Simulation summary

| Compound | Case | Method | Remark | Result |
|---|---|---|---|---|
| an O vacancy near the interface of SiO2 on Si(110) | 2.6 Å into the amorphous SiO2 from interface 2, at a site bonded to 2 Si | HISS | one site in one model; a metastable level in HSE06; the carrier is trapped on other atoms nearby; its rebonding leaves an atom further out short of a bond; the same calculation in HSE06 missed its lab check | thermodynamic transition level ε(+2/+1) relative to the Si valence band maximum 0.27 eV |
| O vacancy near the interface of HfO2/SiO2 on Si(001) (model 2) | 1.6 Å into amorphous SiO₂ from interface 3 (second SiO₂/HfO₂ interface), site bonded to 1 Hf and 2 Si | HISS | one site in one model; one charge is only metastable; the same calculation in HSE06 missed its lab check | thermodynamic transition level ε(+1/0) relative to the Si valence band maximum -1.58 eV |